Cr₂Si₂Yb (100) surface (I4/mmm, #139), 7.4 Å thick film by LDA (remark: doubtful: it includes the strain energy of another functional's geometry) => surface energy 2.20 J/m2
MoRhRuW (Pmmm, #47), Ru_{W} (q = 0), 32 atoms per supercell, pure elements as reference by SevenNet-0 (machine-learned potential) => ΔE_f 0.17 eV
TiMo2Si6 (C222) by r2SCAN-L => electronic density of states near the Fermi level (within about 0.4 eV) 0.346 states/eV per atom
MoO3 (P4/nmm) by r2SCAN => modulus of rigidity (Hill average) 75.70 GPa, polycrystalline Young's modulus (Hill) 185.8 GPa, elastic modulus C11 299.3 GPa, elastic modulus C12 151.5 GPa, elastic modulus C13 60.54 GPa, elastic modulus C44 44.49 GPa
NbW₇ (R3̄m, #166), Va_{Nb} (q = 0), 32-atom supercell, Nb-rich conditions by PBEsol => ΔE_f 3.99 eV
CsZnI3 (C2/m), (110) surface, 8.2 Å film by WC => electron affinity (EA) 2.60 eV
C₂MoSc (112̄0) surface (P6₃/mmc, #194), 4.7 Å thick film by PBEsol => work function Φ 3.89 eV
GaIn₂P₂Sb (Imm2, #44), Ge_{Ga}, 1 out of 5 by LDA (remark: doubtful: it includes the strain energy of another functional's geometry) => energy of substitution 1.27 eV
AuCuF₆ (P2₁/c, #14) by PBEsol => B_0 28 GPa
Ge₂MgRu₂ (P4/mbm, #127), Mg_{Ru} (q = 0), supercell size: 30 atoms by r2SCAN+D3(BJ)-ATM => electronic density of states near the Fermi level (within about 0.4 eV) 0.320 states/eV per atom
CsKSnZn (010) surface (Ama2, #40), 12.3 Å thick film by HSE03+SOC => electron affinity (EA) 2.29 eV
Ir4Co (I4/m), (110) surface, 12.6 Å film by HSE12s => net magnetic moment μ 0.51 μB per atom
Au2CuSn4 (C2/m), (001) surface, 11.7 Å film by PBEsol => work function Φ 4.36 eV
Ag₁₂AuSn₃ (Amm2, #38), Au_{Ag} (q = 0) (site 1 of 7), 32 atoms per supercell, pure elements as reference by SevenNet-l3i5 (machine-learned potential) => ΔE_f -0.14 eV
BaLa₂Se₃ (P3̄m1, #164), La_{Ba} (q = 0), 24 atoms per supercell, pure elements as reference by PET-MAD-S 1.6 (machine-learned potential) => ΔE_f 0.57 eV
Co₂Cu₅Pt₂ (Imm2, #44) by EAM (force field) => V/N 11.8 Å^3/atom
Al₄As₄GaInN₂ (Cm, #8) by PET-OMAD-S (machine-learned potential) => B_0 78 GPa
GaInPd₂ (P6₃/mmc, #194) by PET-OMAD-S (machine-learned potential) => V/N 16.8 Å^3/atom
Au9CuIn2 (P4/mmm), Co substituting for Au (site 4 of 4), 1 in 18 by AM05 => electronic density of states near the Fermi level (within about 0.4 eV) 0.433 states/eV per atom, spin polarization P close to the Fermi level -25.99 %, maximum site-projected spin moment 1.506 Bohr magnetons
Ruddlesden–Popper Ba₃O₇Sn₂, Cr_{Sn}, 1 out of 4 by HSE06 (remark: doubtful) => theoretical widest DOS gap near the Fermi level E_F 2.239 eV
FGdS (P4/nmm, #129), Va_{F} (q = 0), supercell size: 24 atoms by r2SCAN => net spin magnetic moment per cell 57 Bohr magnetons, maximum site-projected spin moment 7.024 Bohr magnetons
Ag₂Ba₃Pd₇ (C2/m, #12), In_{Ag}, 1 out of 6 by HSE06 => electronic density of states near the Fermi level (within about 0.4 eV) 0.222 states/eV per atom
CF₂Sc₂ (P3̄m1, #164), 2D form, layer count 1 by vdW-DF3-opt1 => cleaving energy 0.36 J/m2
Ba₄CaSr₃Te₈ (R3̄m, #166) by PET-MAD-S 1.6 (machine-learned potential) => V/N 39.8 Å^3/atom
Ag₄GeS₆Si (P2₁, #4) by r2SCAN => V/N 21.8 Å^3/atom
CF₂Ti₂, Va_{F} (q = 0) in a sheet, supercell size: 45 atoms by r2SCAN => vertical height h between the lowest and highest atoms 4.758 Å, average displacement of first-nearest-neighbor atoms away from the defect site 0.018 Å, maximum host-atom displacement 0.024 Å
CaMg₈Rh₄ (C2/m, #12) by HSE06 => electronic density of states near the Fermi level (within about 0.4 eV) 0.331 states/eV per atom
Co₃Mo₄ (P6/mmm, #191) by HSE06 => E_f 0.42 eV atom⁻¹
CInZr₂ (R3̄m, #166) by r2SCAN => electronic density of states near the Fermi level (within about 0.4 eV) 0.315 states/eV per atom
VTe4 (P4/nbm), sheet, 1 layer by r2SCAN+D3(BJ) => average nearest-neighbor distance ⟨d_NN⟩ 2.865 Å, vertical height h between the lowest and highest atoms 3.306 Å, a 6.273 Å
AgBrCl (Cm, #8), 2D form, 2 ML by mBEEF => electronic density of states near the Fermi level (within about 0.2 eV) 0.738 states/eV per atom
ScCu4P2 (P42/mnm), neutral Cu vacancy, 28-atom cell by PBEsol => electronic density of states near the Fermi level (within about 0.4 eV) 0.284 states/eV per atom